formula, space group, system, functional, volume [Å³/atom]
ZrCo5, F-43m, -, HSE06, 13.4
ordered In0.5Ga0.5P0.25As0.75, R3m, under an applied pressure of 1 GPa, PET-OMAD-S (machine-learned potential), 24.4